First-principles data

When the reaction Ru(C2H5)Cp(CO)2* + O* → Ru(CH3CH)Cp(CO)2* + OH* on Ru(10-15) precovered with 5.9 O per nm² (1.69 nm² cell) is calculated with RPBE//rev-vdW-DF2 (remark: the layer rearranges into a higher form than its reference, and a lower one may exist; the search may have missed a lower arrangement of the layer), the reaction barrier referenced to the separately adsorbed reactants is 1.56 eV.
When the gas-phase dissociative ionization e⁻ + Zr(NMe2)3 → Zr(NMe2)2 + NMe2⁺ (rearranged) + 2 e⁻ is calculated with ωB97M-V//ωB97X-D3(BJ) (remark: not checked against measurements; a ground state's spin is unsure; spin-contaminated), the thermochemical onset at 0 K is 9.60 eV.
When the reaction O-Pd(acac)* + H2 → O-PdH* + Hacac (co-reactant's ligand exchange; following O-H* + Pd(acac)2 → O-Pd(acac)* + Hacac; the grafted Pd is bonded to one O and one OH of the surface) on α-cristobalite SiO2(101) with a single-silanol density of 4.9 nm⁻² (1.63 nm² cell) is calculated with RPBE//r²SCAN+rVV10 (remark: r2SCAN+rVV10 missed its lab check on barriers), the barrier height ΔE‡ referenced to the adsorbed reactant state is 1.21 eV, the transition-state energy relative to the separated reactants is 1.28 eV, the reverse activation energy relative to the adsorbed products is 0.82 eV and the effective barrier with desorption included (largest climb from any state to a later one along the reaction path) is 1.28 eV.
When single Ca atom on freestanding monolayer 1H-MoSe2 with one Mo and its six coordinating Se atoms removed (at the transition state for passing through) is calculated with r²SCAN+rVV10, the vertical distance from the sheet midplane is 0.00 Å, the electrons lost by Ca according to Bader charge analysis is 1.43 e, the m_Hirshfeld(Ca) is 0.23 Bohr magnetons, the M_tot is 4 Bohr magnetons, the nearest-neighbour Ca–Mo distance is 3.25 Å and the sheet distortion energy (E_dist) is 0.50 eV.